When WZrSi [Pnma, #62] is calculated with DFT (r2SCAN), the NN W–Si separation is 2.53 Å and the NN Zr–Si separation is 2.74 Å.

When GdPoAt [Pmmn, #59] is calculated with r²SCAN+rVV10, the NN Gd–At separation is 3.15 Å and the NN Gd–Po separation is 3.15 Å.

When Sn$_2$AlMgBa [I$\bar{4}$m2, #119] is calculated with DFT (r2SCAN), the NN Al–Sn separation is 2.87 Å, the NN Mg–Sn separation is 2.87 Å and the NN Ba–Sn separation is 3.67 Å.

When La3Pd3Si [C2/m] is calculated with DFT (r2SCAN), the NN Pd–Si separation is 2.42 Å, the shortest Pd–Pd distance is 2.90 Å, the NN La–Pd separation is 3.07 Å and the NN La–Si separation is 3.10 Å.

When ReBrCl3 [C2/m] is calculated with r²SCAN+rVV10, the NN Re–Cl separation is 2.30 Å and the NN Re–Br separation is 2.60 Å.

When Os$_2$ZrBa$_3$O$_9$ [P6$_3$/mmc, #194] is calculated with DFT (r2SCAN), the NN Os–O separation is 2.00 Å, the NN Zr–O separation is 2.09 Å and the NN Ba–O separation is 2.82 Å.

We ran DFT (r2SCAN) on Zn$_2$CaSr [Pmc2$_1$, #26] and found that its shortest Zn–Zn distance is 2.55 Å, its NN Ca–Zn separation is 3.15 Å and its NN Sr–Zn separation is 3.29 Å.

We ran DFT (r2SCAN) on V2Ni3Ga [Cmmm] and found that its NN V–Ni separation is 2.49 Å and its NN Ni–Ga separation is 2.54 Å.

We ran r²SCAN+U on CoIrF6 [R-3] and found that its NN Ir–F separation is 1.95 Å and its NN Co–F separation is 2.03 Å.

We ran DFT (r2SCAN) on Au$_2$MgSc$_2$ [P4/mbm, #127] and found that its NN Sc–Au separation is 2.80 Å and its NN Mg–Au separation is 2.98 Å.

When C11H10N2O6 [P-1] is calculated with r²SCAN+rVV10, the NN C–H separation is 1.08 Å, the NN C–O separation is 1.21 Å, the NN O–N separation is 1.23 Å, the shortest C–C distance is 1.38 Å and the NN C–N separation is 1.39 Å.

When AuCuSb [P4/nmm, #129] is calculated with DFT (r2SCAN), the NN Cu–Au separation is 2.70 Å and the NN Cu–Sb separation is 2.79 Å.

When CaK$_2$H$_3$F [Immm, #71] is calculated with DFT (r2SCAN), the NN Ca–H separation is 2.19 Å, the NN Ca–F separation is 2.21 Å and the NN K–H separation is 2.67 Å.

We ran DFT (r2SCAN) on Ir$_4$Sc$_7$Y$_3$ [C2/m, #12] and found that its NN Sc–Ir separation is 2.65 Å and its NN Y–Ir separation is 2.93 Å.

We ran r²SCAN+rVV10 on PaAgI$_6$ [C2/m, #12] and found that its NN Pa–I separation is 2.92 Å and its NN Ag–I separation is 2.96 Å.

We ran DFT (r2SCAN) on NiCoV$_2$ [P4/mmm, #123] and found that its NN V–Co separation is 2.51 Å and its shortest Ni–Ni distance is 2.55 Å.

We ran DFT (r2SCAN) on VNi6Al [P4/mmm] and found that its shortest Ni–Ni distance is 2.46 Å, its NN V–Ni separation is 2.46 Å and its NN Ni–Al separation is 2.49 Å.

When SmPr$_2$N$_3$ [P$\bar{3}$m1, #164] is calculated with DFT (r2SCAN), the NN Sm–N separation is 2.55 Å and the NN Pr–N separation is 2.60 Å.

When C$_{12}$H$_{12}$N$_4$NiO$_4$ [Fddd, #70] is calculated with r²SCAN+rVV10, the NN N–H separation is 1.01 Å, the NN C–H separation is 1.08 Å, the NN C–O separation is 1.26 Å, the NN C–N separation is 1.35 Å and the NN Ni–N separation is 2.05 Å.

When Ga$_3$Ba$_5$ [I4/mcm, #140] is calculated with DFT (r2SCAN), the shortest Ga–Ga distance is 2.45 Å and the NN Ba–Ga separation is 3.57 Å.

When Hf2RuAu6 [C2/m] is calculated with DFT (r2SCAN), the NN Hf–Ru separation is 2.69 Å, the shortest Au–Au distance is 2.79 Å and the NN Hf–Au separation is 2.84 Å.

We ran DFT (r2SCAN) on Al$_4$PtIrBa$_2$ [Amm2, #38] and found that its NN Ir–Al separation is 2.53 Å, its NN Pt–Al separation is 2.56 Å, its NN Ba–Ir separation is 3.21 Å and its NN Ba–Pt separation is 3.26 Å.

When Zn$_2$AgRu [P4/mmm, #123] is calculated with DFT (r2SCAN), the NN Ag–Zn separation is 2.65 Å and the NN Ru–Zn separation is 2.65 Å.

When Ti3Rh4Au [R-3m] is calculated with DFT (r2SCAN), the NN Ti–Rh separation is 2.44 Å and the NN Rh–Au separation is 2.78 Å.